DFT results

Ti₃Se₂Te₄ (P6̄m2) was studied in DFT (LDA), where its density of states within about 0.2 eV of the Fermi level equals 0.639 states/eV per atom.

Within DFT-PBEsol, Ta₅Nb₄ (I4/mmm) (+3% axial strain in the [001] direction) is found to have a density of states within about 0.2 eV of the Fermi level of 1.393 states/eV per atom, an energy relative to the unstrained cell of 7.122 meV/atom and a uniaxial stress, positive in tension of 4.672 GPa.

Within AM05, hexagonal FeGe (P6/mmm) is found to have a density of states within about 0.2 eV of the Fermi level of 0.855 states/eV per atom, a spin polarisation near the Fermi level of -43.75 % and a largest spin moment on one atom of 1.430 μB. As measured, it has an ordered moment of 1.67 μB (hexagonal, for Fe, 4.2 K).

Sc₃RuGa₂Zn₃ (P6̄2m) was studied in DFT (LDA), where its density of states within about 0.2 eV of the Fermi level equals 0.918 states/eV per atom.

Within AM05, Ag2Au3In (C2) is found to have a density of states within about 0.2 eV of the Fermi level of 0.323 states/eV per atom.

AgPtCuAl5 (P4mm) (-1.5% uniaxial strain along [001]) was studied in WC, where its density of states within about 0.2 eV of the Fermi level equals 0.301 states/eV per atom.

InGeP (P63mc) (-4.5% biaxial strain in the (11-20) plane, other dimensions held) was studied in DFT-HSE06, where its density of states within about 0.2 eV of the Fermi level equals 0.321 states/eV per atom.

VCr₅ (Cmmm) was studied in DFT-r2SCAN, where its density of states within about 0.2 eV of the Fermi level equals 0.534 states/eV per atom.

GdScSi (I4/mmm) was studied in rMS-RPBEl, where its density of states within about 0.2 eV of the Fermi level equals 0.519 states/eV per atom, its spin polarisation near the Fermi level equals 47.77 % and its largest spin moment on one atom equals 7.081 μB.

CuW₃ (Immm) was studied in DFT (LDA), where its density of states within about 0.2 eV of the Fermi level equals 0.700 states/eV per atom and its mean Fermi velocity equals 4.022 10⁵ m/s.

Sc4PdAg3 (P4/mmm) was studied in MS-B86bl, where its density of states within about 0.2 eV of the Fermi level equals 0.713 states/eV per atom.

Ti₃Mn₂Pd (P4/mmm) (same cell size and shape as Hf₃Mn₂Pd) was studied in DFT-r2SCAN (remark: doubtful: the average over energy may be far from the value at the Fermi level itself, and can even change the other way), where its density of states within about 0.2 eV of the Fermi level equals 0.359 states/eV per atom.

Fe₃Pt₄Cu (P4/mmm) was studied in DFT-HSE06, where its density of states within about 0.2 eV of the Fermi level equals 0.419 states/eV per atom, its spin polarisation near the Fermi level equals -46.05 % and its largest spin moment on one atom equals 3.538 μB.

NaUO4 (R-3m) (+3.6% biaxial strain in the (0001) plane, other dimensions held) was studied in rVV10+SOC, where its density of states within about 0.2 eV of the Fermi level equals 0.330 states/eV per atom, its energy relative to the unstrained cell equals 31.33 meV/atom and its mean in-plane stress, positive in tension equals 9.294 GPa.

HfVS₃Te (P3m1) (biaxially strained by -3% in the (0001) plane) was studied in r²SCAN-L, where its density of states within about 0.2 eV of the Fermi level equals 0.488 states/eV per atom, its spin polarisation near the Fermi level equals 71.96 % and its largest spin moment on one atom equals 1.360 μB.

Within DFT-r2SCAN, FeCoPtNi (P2/m) is found to have a density of states within about 0.2 eV of the Fermi level of 0.579 states/eV per atom, a mean Fermi velocity of 4.314 10⁵ m/s, a spin polarisation near the Fermi level of -46.56 % and a largest spin moment on one atom of 3.098 μB.

Sc₄Sb₃Se (Cmmm) (biaxially strained by +1% in the (001) plane) was studied in DFT-r2SCAN, where its density of states within about 0.2 eV of the Fermi level equals 0.304 states/eV per atom, its energy relative to the unstrained cell equals 1.973 meV/atom and its mean in-plane stress, positive in tension equals 1.365 GPa.

Within DFT-PBEsol, Co₅Ge (P3̄m1) (pressurized to 5 GPa) is found to have a density of states within about 0.2 eV of the Fermi level of 1.399 states/eV per atom, a spin polarisation near the Fermi level of -65.75 % and a largest spin moment on one atom of 1.637 μB.

ThSi2-type YSi2 (I41/amd) was studied in DFT (LDA), where its density of states within about 0.2 eV of the Fermi level equals 0.393 states/eV per atom.

Within vdW-DF3-opt1, TiMo₅Ir₂ (P4̄m2) (+4.5% axial strain in the [100] direction) is found to have a density of states within about 0.2 eV of the Fermi level of 1.103 states/eV per atom.

Na₂IrF₆ (P3̄1m) (pressurized to 5 GPa) was studied in DFT-PBEsol, where its density of states within about 0.2 eV of the Fermi level equals 0.817 states/eV per atom, its spin polarisation near the Fermi level equals -99.07 % and its largest spin moment on one atom equals 0.481 μB.

Zr₃MoSe₆ (R3̄) was studied in DFT-PBEsol, where its density of states within about 0.2 eV of the Fermi level equals 0.502 states/eV per atom, its spin polarisation near the Fermi level equals -11.40 % and its largest spin moment on one atom equals 0.878 μB.

Within DFT-HSE06, β-WB (Cmcm) (+1.6% uniaxial strain along [010]) is found to have a density of states within about 0.2 eV of the Fermi level of 0.329 states/eV per atom, a mean Fermi velocity of 7.975 10⁵ m/s, an energy relative to the unstrained cell of 3.298 meV/atom and a uniaxial stress, positive in tension of 6.360 GPa.

UAg₂Si₂ (I4/mmm) was studied in HSEsol, where its density of states within about 0.2 eV of the Fermi level equals 0.268 states/eV per atom, its spin polarisation near the Fermi level equals 34.25 % and its largest spin moment on one atom equals 2.600 μB.